DFT results

Within r2SCAN, vacancy-mediated La diffusion in WSi2 (space group I4/mmm, No. 139) (on Si's site, paired with a vacancy of Si) (remark: this method missed its lab check; may not be converged with the cell's size; an upper bound) is found to have an activation energy of diffusion at a fixed vacancy concentration of -0.49 eV.
Within r2SCAN+rVV10//rev-vdW-DF2, loss of one I atom from adsorbed Al(CH3)ClI to the surface, forming Al(CH3)Cl* and I*, on Al-terminated Al3Ta(110) (remark: this method puts whole depositions too far uphill) is found to have a reaction energy for separately adsorbed reactants and products of 0.34 eV.